{"formula": "Al3BN2P2", "sg": "#115", "xc": "GGA-PBEsol", "volume [Å^3/atom]": 12.8}
{"formula": "LaGaAl3", "sg": "I4mm", "xc": "PBEsol+D3(BJ)", "volume [Å^3/atom]": 19.7}
{"formula": "AuLiSi2Sr", "sg": "#119", "xc": "HSE", "volume [Å^3/atom]": 19.4}
{"formula": "Mg2AlNbO6", "sg": "I4/m", "xc": "r²SCAN", "volume [Å^3/atom]": 10.3}